## rhombohedral CuCa2O2Cl (space group R-3m, #166)
r2SCAN results
electrons per atom (filled shells, Cu 3d): 9.6
band centre from the valence band top (filled shells, Cu 3d): -0.98 eV
electrons per atom (filled shells, O 2p): 5.3
band centre from the valence band top (filled shells, O 2p): -2.82 eV
electrons per atom (filled shells, Cl 3p): 5.8
band centre from the valence band top (filled shells, Cl 3p): -4.08 eV

## monoclinic Na4Cd3(CO3)4(OH)2 (space group P21/c, #14)
r2SCAN+rVV10 results
electrons per atom (filled shells, Cd 4d): 10
band centre from the valence band top (filled shells, Cd 4d): -6.38 eV
electrons per atom (filled shells, H 1s): 0.3
band centre from the valence band top (filled shells, H 1s): -6.01 eV
electrons per atom (filled shells, C 2p): 1.4
band centre from the valence band top (filled shells, C 2p): -6.08 eV

## Y3ScAl8 (space group R3m)
r2SCAN results
electrons per atom (filled shells, Y 4d): 2.2
band centre from the Fermi level (filled shells, Y 4d): -1.85 eV
electrons per atom (filled shells, Sc 3d): 1.8
band centre from the Fermi level (filled shells, Sc 3d): -1.32 eV
electrons per atom (filled shells, Al 3p): 2.3
band centre from the Fermi level (filled shells, Al 3p): -3.14 eV

## tetragonal Ca3Tl4F10 (space group I4/mmm, #139)
r2SCAN results
electrons per atom (filled shells, Tl 6s): 1.9
band centre from the valence band top (filled shells, Tl 6s): -2.21 eV
electrons per atom (filled shells, Tl 6p): 0.4
band centre from the valence band top (filled shells, Tl 6p): -2.36 eV
electrons per atom (filled shells, F 2p): 5.7
band centre from the valence band top (filled shells, F 2p): -1.96 eV

## Ba3In3Al2 (space group Cmcm)
r2SCAN results
electrons per atom (filled shells, Ba 5p): 5.9
band centre from the Fermi level (filled shells, Ba 5p): -13.89 eV
electrons per atom (filled shells, In 5s): 1.3
band centre from the Fermi level (filled shells, In 5s): -5.23 eV
electrons per atom (filled shells, In 5p): 2.6
band centre from the Fermi level (filled shells, In 5p): -1.65 eV

## orthorhombic AlCrV6 (space group Amm2, #38)
r2SCAN results
electrons per atom (filled shells, V 3d): 4.0
band centre from the Fermi level (filled shells, V 3d): -1.42 eV
electrons per atom (filled shells, Cr 3d): 5.2
band centre from the Fermi level (filled shells, Cr 3d): -1.55 eV
electrons per atom (filled shells, Al 3p): 2.6
band centre from the Fermi level (filled shells, Al 3p): -2.76 eV

## orthorhombic Ga9Cu2Ba3 (space group Immm, #71)
r2SCAN results
electrons per atom (filled shells, Ga 4p): 2.4
band centre from the Fermi level (filled shells, Ga 4p): -3.17 eV

## Sc4Ir2Cu3 (space group P-3m1)
r2SCAN results
electrons per atom (filled shells, Sc 3d): 1.9
band centre from the Fermi level (filled shells, Sc 3d): -2.54 eV
electrons per atom (filled shells, Ir 5d): 8.2
band centre from the Fermi level (filled shells, Ir 5d): -3.05 eV
electrons per atom (filled shells, Cu 3d): 9.7
band centre from the Fermi level (filled shells, Cu 3d): -3.19 eV